First-principles data

atomic O adsorbed on Rh(111) precovered with 4.0 Cl per nm² (1.01 nm² cell) was studied in rev-vdW-DF2, where its shortest O–Rh bond length between adsorbate and surface equals 1.99 Å.